Computed values

At the r2SCAN+rVV10 level, Mg(ClO2)2 in P21, #4 shows a formation energy of -0.7 eV per atom.

According to r²SCAN, Rb2PbGeBr6 in P21 has a formation energy of -1.3 eV per atom.

At the r²SCAN level, TiMo2C2 in P-3m1, #164 shows a formation energy of -0.5 eV per atom.

At the r²SCAN level, LaInTe2 in R-3m, #166 shows a formation energy of -1.2 eV per atom.

According to r2SCAN+rVV10, BaGe2I4 in P-3m1 has a formation energy of -0.9 eV per atom.

At the HSE level, Hf2O(PO4)2 in Cmce, #64 shows a formation energy of -3.0 eV per atom.

At the r²SCAN level, Li7Sr2Pt in R3m, #160 shows a formation energy of -0.1 eV per atom.

According to r²SCAN, Sc2BeZn3 in R-3m, #166 has a formation energy of -0.3 eV per atom.

According to GGA-PBEsol, LiPt2Hg in P4/mmm, #123 has a formation energy of -0.3 eV per atom.

At the r²SCAN level, Mg2Pd9Pb in I4mm, #107 shows a formation energy of -0.4 eV per atom.

According to GGA-PBE, Sr2Mg3Ag in R-3m has a formation energy of -0.2 eV per atom.

According to r2SCAN+rVV10, TlZnMoO4(OH) in Pnma, #62 (no spin) has a formation energy of -1.7 eV per atom.

According to r²SCAN, PdCu3H in Pm-3m has a formation energy of 0.0 eV per atom.

At the r²SCAN level, AcAlSi2 in P-3m1 shows a formation energy of -0.5 eV per atom.

At the optB86b-vdW level, ordered Sn0.5Ge0.5F2 in P21, #4 shows a formation energy of -2.3 eV per atom.

According to r²SCAN, LaAlN2 in I-42d, #122 has a formation energy of -1.4 eV per atom.

At the r²SCAN level, IrSn2 in I4/mmm, #139 shows a formation energy of -0.1 eV per atom.

According to r²SCAN, AgTaF6 in R-3, #148 has a formation energy of -3.0 eV per atom.

According to r²SCAN, Ag3PbSI3 in R3m, #160 has a formation energy of -0.4 eV per atom.

According to r2SCAN+rVV10, Li2TiCl6 in C2/m, #12 has a formation energy of -2.0 eV per atom.

At the r²SCAN level, Ag44O15 in P-42m shows a formation energy of -0.1 eV per atom.

According to r2SCAN+rVV10, CsCuF4 in C2/c, #15 has a formation energy of -2.2 eV per atom.

At the r²SCAN level, Y4Pt3 in P4/mmm, #123 shows a formation energy of -1.1 eV per atom.

According to r²SCAN, CeFePN in P4/nmm, #129 has a formation energy of -1.2 eV per atom.